α′-Ag3In (Pm-3m) (r2SCAN structure) was studied in PBEsol + Boltzmann transport with a constant mean free path (remark: the same calculation in r2SCAN missed its lab check), where its low-field Hall coefficient R_0 at T = 295 K equals 0.018 ×10⁻¹⁰ m³/C. LuGe₂ (Cmcm) (r2SCAN structure, axes c < a < b) was studied in r²SCAN + Boltzmann transport with a constant relaxation time (remark: this method missed its lab check on Hall coefficients for a constant mean free path; so anisotropic that a polycrystal's value can lie far from the mean), where its ordinary R_H at 295 K (H ∥ a, low-field limit, negative if electron-like) equals 1.16 ×10⁻¹⁰ m³/C, its initial slope dρ_H/dB of the ordinary Hall resistivity for B ∥ b at 295 K (negative if electron-like) equals -0.029 ×10⁻¹⁰ m³/C, its low-field ordinary Hall coefficient R_H at 295 K for B ∥ c equals 2.70 ×10⁻¹⁰ m³/C and its direction-averaged initial slope dρ_H/dB of the ordinary Hall resistivity at 295 K (negative if electron-like) equals 1.27 ×10⁻¹⁰ m³/C. Within r²SCAN with spin–orbit coupling + Boltzmann transport with a constant mean free path, LaRu2As2 (I4/mmm) (r2SCAN structure) (remark: the same calculation in r2SCAN missed its lab check; so anisotropic that a polycrystal's value can lie far from the mean) is found to have an ordinary R_H at 295 K (H ∥ a, low-field limit, negative if electron-like) of 1.91 ×10⁻¹⁰ m³/C, a low-field ordinary Hall coefficient R_H at 295 K for B ∥ c of -5.26 ×10⁻¹⁰ m³/C and a direction-averaged initial slope dρ_H/dB of the ordinary Hall resistivity at 295 K (negative if electron-like) of -0.484 ×10⁻¹⁰ m³/C. Within r²SCAN + Boltzmann transport with a constant mean free path, LuRuB₂ (Pnma) (r2SCAN structure, axes b < a < c) (remark: this method missed its lab check) is found to have an ordinary R_H at 295 K (H ∥ a, low-field limit, negative if electron-like) of 3.53 ×10⁻¹⁰ m³/C, an initial slope dρ_H/dB of the ordinary Hall resistivity for B ∥ b at 295 K (negative if electron-like) of 5.75 ×10⁻¹⁰ m³/C, a low-field ordinary Hall coefficient R_H at 295 K for B ∥ c of 2.67 ×10⁻¹⁰ m³/C and a direction-averaged initial slope dρ_H/dB of the ordinary Hall resistivity at 295 K (negative if electron-like) of 3.99 ×10⁻¹⁰ m³/C. LuNiB4 (Pbam) (r2SCAN structure, axes c < a < b) was studied in r²SCAN with spin–orbit coupling + Boltzmann transport with a constant relaxation time (remark: the same calculation in r2SCAN missed its lab check on Hall coefficients for a constant mean free path; the mean Hall coefficient's sign depends on the scattering that is assumed; so anisotropic that a polycrystal's value can lie far from the mean), where its ordinary R_H at 295 K (H ∥ a, low-field limit, negative if electron-like) equals 0.044 ×10⁻¹⁰ m³/C, its initial slope dρ_H/dB of the ordinary Hall resistivity for B ∥ b at 295 K (negative if electron-like) equals -0.323 ×10⁻¹⁰ m³/C, its low-field ordinary Hall coefficient R_H at 295 K for B ∥ c equals 3.93 ×10⁻¹⁰ m³/C and its direction-averaged initial slope dρ_H/dB of the ordinary Hall resistivity at 295 K (negative if electron-like) equals 1.22 ×10⁻¹⁰ m³/C. Within r²SCAN + Boltzmann transport with a constant mean free path, Cs3Cu8Se6 (C2/m) (r2SCAN structure, axes b < c < a) (remark: this method missed its lab check; the mean Hall coefficient's sign depends on the scattering that is assumed; the bands' parts of the mean Hall coefficient nearly cancel, so unequal scattering could change even its sign; so anisotropic that a polycrystal's value can lie far from the mean) is found to have a direction-averaged initial slope dρ_H/dB of the ordinary Hall resistivity at 295 K (negative if electron-like) of 1.78 ×10⁻¹⁰ m³/C. La2Al2I (P63/mmc) (r2SCAN structure) was studied in r²SCAN + Boltzmann transport with a constant relaxation time (remark: this method missed its lab check on Hall coefficients for a constant mean free path; without dispersion, so weakly bound layers or chains may lie too far apart; the mean Hall coefficient's sign depends on the scattering that is assumed; so anisotropic that a polycrystal's value can lie far from the mean), where its ordinary R_H at 295 K (H ∥ a, low-field limit, negative if electron-like) equals 0.495 ×10⁻¹⁰ m³/C, its low-field ordinary Hall coefficient R_H at 295 K for B ∥ c equals -3.22 ×10⁻¹⁰ m³/C and its direction-averaged initial slope dρ_H/dB of the ordinary Hall resistivity at 295 K (negative if electron-like) equals -0.745 ×10⁻¹⁰ m³/C. LaRh₂P₂ (P4/nmm) (r2SCAN structure) was studied in LAK + Boltzmann transport with a constant relaxation time (remark: the same calculation in r2SCAN missed its lab check on Hall coefficients for a constant mean free path; so anisotropic that a polycrystal's value can lie far from the mean), where its ordinary R_H at 295 K (H ∥ a, low-field limit, negative if electron-like) equals 4.82 ×10⁻¹⁰ m³/C, its low-field ordinary Hall coefficient R_H at 295 K for B ∥ c equals 3.39 ×10⁻¹⁰ m³/C and its direction-averaged initial slope dρ_H/dB of the ordinary Hall resistivity at 295 K (negative if electron-like) equals 4.35 ×10⁻¹⁰ m³/C. Within PBEsol + Boltzmann transport with a constant relaxation time, NiAs-type RhBi (P63/mmc) (r2SCAN structure) (remark: the same calculation in r2SCAN missed its lab check on Hall coefficients for a constant mean free path; the lattice has imaginary phonons at 295 K in one or more functionals; the mean Hall coefficient's sign depends on the scattering that is assumed) is found to have an ordinary R_H at 295 K (H ∥ a, low-field limit, negative if electron-like) of 0.392 ×10⁻¹⁰ m³/C, a low-field ordinary Hall coefficient R_H at 295 K for B ∥ c of 1.09 ×10⁻¹⁰ m³/C and a direction-averaged initial slope dρ_H/dB of the ordinary Hall resistivity at 295 K (negative if electron-like) of 0.623 ×10⁻¹⁰ m³/C. ZrVP (Pnma) (r2SCAN structure, axes b < a < c) was studied in PBEsol + Boltzmann transport with a constant mean free path (remark: the same calculation in r2SCAN missed its lab check; the mean Hall coefficient's sign depends on the scattering that is assumed), where its ordinary R_H at 295 K (H ∥ a, low-field limit, negative if electron-like) equals 1.66 ×10⁻¹⁰ m³/C, its initial slope dρ_H/dB of the ordinary Hall resistivity for B ∥ b at 295 K (negative if electron-like) equals 1.83 ×10⁻¹⁰ m³/C, its low-field ordinary Hall coefficient R_H at 295 K for B ∥ c equals -4.56 ×10⁻¹⁰ m³/C and its direction-averaged initial slope dρ_H/dB of the ordinary Hall resistivity at 295 K (negative if electron-like) equals -0.358 ×10⁻¹⁰ m³/C. LiMgPdSb (F4̄3m) (r2SCAN structure) was studied in r²SCAN with spin–orbit coupling + Boltzmann transport with a constant mean free path (remark: the same calculation in r2SCAN missed its lab check; the lattice has imaginary phonons at 295 K in one or more functionals), where its low-field Hall coefficient R_0 at T = 295 K equals 0.170 ×10⁻¹⁰ m³/C. Within PBEsol + Boltzmann transport with a constant mean free path, YIrGe (Pnma) (r2SCAN structure, axes b < a < c) (remark: the same calculation in r2SCAN missed its lab check; the mean Hall coefficient's sign depends on the scattering that is assumed) is found to have an ordinary R_H at 295 K (H ∥ a, low-field limit, negative if electron-like) of 4.15 ×10⁻¹⁰ m³/C, an initial slope dρ_H/dB of the ordinary Hall resistivity for B ∥ b at 295 K (negative if electron-like) of 2.04 ×10⁻¹⁰ m³/C, a low-field ordinary Hall coefficient R_H at 295 K for B ∥ c of -7.22 ×10⁻¹⁰ m³/C and a direction-averaged initial slope dρ_H/dB of the ordinary Hall resistivity at 295 K (negative if electron-like) of -0.346 ×10⁻¹⁰ m³/C. Within LAK + Boltzmann transport with a constant mean free path, Rb5Cd2Tl11 (Amm2) (r2SCAN structure, axes a < c < b) (remark: the same calculation in r2SCAN missed its lab check; may not be converged; so anisotropic that a polycrystal's value can lie far from the mean) is found to have an ordinary R_H at 295 K (H ∥ a, low-field limit, negative if electron-like) of 104 ×10⁻¹⁰ m³/C, an initial slope dρ_H/dB of the ordinary Hall resistivity for B ∥ b at 295 K (negative if electron-like) of 51.4 ×10⁻¹⁰ m³/C, a low-field ordinary Hall coefficient R_H at 295 K for B ∥ c of 70.5 ×10⁻¹⁰ m³/C and a direction-averaged initial slope dρ_H/dB of the ordinary Hall resistivity at 295 K (negative if electron-like) of 75.4 ×10⁻¹⁰ m³/C. Within PBEsol + Boltzmann transport with a constant relaxation time, rock-salt YSe (r2SCAN structure) (remark: the same calculation in r2SCAN missed its lab check on Hall coefficients for a constant mean free path; the lattice has imaginary phonons at 295 K in one or more functionals) is found to have a low-field Hall coefficient R_0 at T = 295 K of -2.29 ×10⁻¹⁰ m³/C. LaAuIn (P6̄2m) (r2SCAN structure) was studied in r²SCAN with spin–orbit coupling + Boltzmann transport with a constant relaxation time (remark: the same calculation in r2SCAN missed its lab check on Hall coefficients for a constant mean free path; so anisotropic that a polycrystal's value can lie far from the mean), where its ordinary R_H at 295 K (H ∥ a, low-field limit, negative if electron-like) equals 3.36 ×10⁻¹⁰ m³/C, its low-field ordinary Hall coefficient R_H at 295 K for B ∥ c equals 20.8 ×10⁻¹⁰ m³/C and its direction-averaged initial slope dρ_H/dB of the ordinary Hall resistivity at 295 K (negative if electron-like) equals 9.17 ×10⁻¹⁰ m³/C. LiCaPb (P6̄m2) (r2SCAN structure) was studied in HSE06 + Boltzmann transport with a constant relaxation time (remark: the same calculation in r2SCAN missed its lab check on Hall coefficients for a constant mean free path), where its ordinary R_H at 295 K (H ∥ a, low-field limit, negative if electron-like) equals 18.7 ×10⁻¹⁰ m³/C, its low-field ordinary Hall coefficient R_H at 295 K for B ∥ c equals 18.4 ×10⁻¹⁰ m³/C and its direction-averaged initial slope dρ_H/dB of the ordinary Hall resistivity at 295 K (negative if electron-like) equals 18.6 ×10⁻¹⁰ m³/C. Within PBEsol + Boltzmann transport with a constant mean free path, Zr₅ZnSn₃ (P6₃/mcm) (r2SCAN structure) (remark: the same calculation in r2SCAN missed its lab check; so anisotropic that a polycrystal's value can lie far from the mean) is found to have an ordinary R_H at 295 K (H ∥ a, low-field limit, negative if electron-like) of -3.16 ×10⁻¹⁰ m³/C, a low-field ordinary Hall coefficient R_H at 295 K for B ∥ c of 14.0 ×10⁻¹⁰ m³/C and a direction-averaged initial slope dρ_H/dB of the ordinary Hall resistivity at 295 K (negative if electron-like) of 2.57 ×10⁻¹⁰ m³/C. Within r²SCAN with spin–orbit coupling + Boltzmann transport with a constant mean free path, La₃Ga₄Cl (I4/mcm) (r2SCAN structure) (remark: the same calculation in r2SCAN missed its lab check; the mean Hall coefficient's sign depends on the scattering that is assumed) is found to have an ordinary R_H at 295 K (H ∥ a, low-field limit, negative if electron-like) of -7.09 ×10⁻¹⁰ m³/C, a low-field ordinary Hall coefficient R_H at 295 K for B ∥ c of 6.08 ×10⁻¹⁰ m³/C and a direction-averaged initial slope dρ_H/dB of the ordinary Hall resistivity at 295 K (negative if electron-like) of -2.70 ×10⁻¹⁰ m³/C. LiPt (P6̄m2) (r2SCAN structure) was studied in r²SCAN + Boltzmann transport with a constant mean free path (remark: this method missed its lab check; the mean Hall coefficient's sign depends on the scattering that is assumed; so anisotropic that a polycrystal's value can lie far from the mean), where its ordinary R_H at 295 K (H ∥ a, low-field limit, negative if electron-like) equals -1.63 ×10⁻¹⁰ m³/C, its low-field ordinary Hall coefficient R_H at 295 K for B ∥ c equals 1.14 ×10⁻¹⁰ m³/C and its direction-averaged initial slope dρ_H/dB of the ordinary Hall resistivity at 295 K (negative if electron-like) equals -0.707 ×10⁻¹⁰ m³/C. Within HSE06 + Boltzmann transport with a constant mean free path, Pt5SnP (P4/mmm) (r2SCAN structure) (remark: the same calculation in r2SCAN missed its lab check; the lattice has imaginary phonons at 295 K in one or more functionals; a component's sign depends on the scattering that is assumed) is found to have an ordinary R_H at 295 K (H ∥ a, low-field limit, negative if electron-like) of -1.28 ×10⁻¹⁰ m³/C, a low-field ordinary Hall coefficient R_H at 295 K for B ∥ c of -4.43 ×10⁻¹⁰ m³/C and a direction-averaged initial slope dρ_H/dB of the ordinary Hall resistivity at 295 K (negative if electron-like) of -2.33 ×10⁻¹⁰ m³/C. Within r²SCAN + Boltzmann transport with a constant relaxation time, Bi2Te3-type In₂Te₃ (R3̄m) (r2SCAN structure) (remark: this method missed its lab check on Hall coefficients for a constant mean free path; without dispersion, so weakly bound layers or chains may lie too far apart; so anisotropic that a polycrystal's value can lie far from the mean) is found to have an ordinary R_H at 295 K (H ∥ a, low-field limit, negative if electron-like) of -50.4 ×10⁻¹⁰ m³/C, a low-field ordinary Hall coefficient R_H at 295 K for B ∥ c of -60.1 ×10⁻¹⁰ m³/C and a direction-averaged initial slope dρ_H/dB of the ordinary Hall resistivity at 295 K (negative if electron-like) of -53.6 ×10⁻¹⁰ m³/C. Within HSE06 + Boltzmann transport with a constant mean free path, Ti₂CS MAX phase (r2SCAN structure) (remark: the same calculation in r2SCAN missed its lab check) is found to have an ordinary R_H at 295 K (H ∥ a, low-field limit, negative if electron-like) of -22.9 ×10⁻¹⁰ m³/C, a low-field ordinary Hall coefficient R_H at 295 K for B ∥ c of -7.42 ×10⁻¹⁰ m³/C and a direction-averaged initial slope dρ_H/dB of the ordinary Hall resistivity at 295 K (negative if electron-like) of -17.8 ×10⁻¹⁰ m³/C. Pd₅CdP (P4/mmm) (r2SCAN structure) was studied in LAK + Boltzmann transport with a constant relaxation time (remark: the same calculation in r2SCAN missed its lab check on Hall coefficients for a constant mean free path; the mean Hall coefficient's sign depends on the scattering that is assumed), where its ordinary R_H at 295 K (H ∥ a, low-field limit, negative if electron-like) equals 0.841 ×10⁻¹⁰ m³/C, its low-field ordinary Hall coefficient R_H at 295 K for B ∥ c equals -1.47 ×10⁻¹⁰ m³/C and its direction-averaged initial slope dρ_H/dB of the ordinary Hall resistivity at 295 K (negative if electron-like) equals 0.072 ×10⁻¹⁰ m³/C. Within r²SCAN + Boltzmann transport with a constant relaxation time, LaSn₂ (Cmmm) (r2SCAN structure, axes a < c < b) (remark: this method missed its lab check on Hall coefficients for a constant mean free path) is found to have an ordinary R_H at 295 K (H ∥ a, low-field limit, negative if electron-like) of 6.87 ×10⁻¹⁰ m³/C, an initial slope dρ_H/dB of the ordinary Hall resistivity for B ∥ b at 295 K (negative if electron-like) of -4.43 ×10⁻¹⁰ m³/C, a low-field ordinary Hall coefficient R_H at 295 K for B ∥ c of 2.49 ×10⁻¹⁰ m³/C and a direction-averaged initial slope dρ_H/dB of the ordinary Hall resistivity at 295 K (negative if electron-like) of 1.64 ×10⁻¹⁰ m³/C.